DFT results

## H interstitial in amorphous In-W-Zn-O (In:W:Zn = 3:1:2)
HSE06 + transition-state theory with r2SCAN prefactors results
remark: a learned potential made the glass; the activation energy is too high, to judge by measurements on In-Ga-Zn oxides
standard deviation over samples of E_a for defect diffusion, charge state +1, T from 100 to 400 °C: 0.18 eV